With SevenNet-0 (machine-learned potential), we obtain for Ta4Al23 (space group P63/mmc) (remark: without LO-TO splitting) a highest Γ-point phonon frequency of 394 cm⁻¹.

Calculations on Pb2Zn2S3Te (space group Amm2) (constrained to the Pb2Cd2S3Te lattice) with DFT (PBEsol) yield an electron effective mass of 0.61 mₑ.

Calculations on Ba2CuO2F2 (space group I4/mmm) with MS2 yield a computed bandgap energy of 0.00 eV.

Calculations on ScTa2Ga4 (space group I4/mmm) (-0.75% biaxial strain in the (001) plane) with hybrid DFT (HSE06) yield a computed bandgap energy of 0.00 eV.